DFT results

| Crystal | System | Functional | Remark | Result |
|---|---|---|---|---|
| polar Pca2₁ HfO2 with cation-site fractions of 6.25% Gd and 6.25% Nb | zero external stress, single Hf28Gd2Nb2O64 SQS cell, concerted ferroelectric switching via tetragonal geometry | HSE06 on r²SCAN+rVV10 geometries | 4f levels left out | calculated band gap (at the transition state) 4.8 eV |
| rutile TiO2 with 1 La for Ti and 1 P for Ti in 8 formula units | lowest arrangement found, stress-free, space group P1 | DD-PBE0 on r²SCAN+rVV10 geometries | not checked against measurements; the rutile cell is partly reconstructed | calculated band gap 4.6 eV |
| ZB AlN containing 50% indium (cation basis) | fully relaxed, single Al24In24N48 SQS | HSE06 on r²SCAN+rVV10 geometries | this method missed its lab check | calculated band gap (counting any defect levels) 2.3 eV |
| ZrO2 (polar orthorhombic Pca2₁) doped with Ba on 3.12% of the cation sublattice and charge-balanced by vacancies on 1.56% of O sites | -1% biaxial strain relative to the polar phase's (001) plane, lowest-energy orientation for this phase, one Zr31BaO63 SQS cell | HSE06 on r²SCAN+rVV10 geometries | not checked against measurements | calculated band gap (counting any defect levels) 5.3 eV |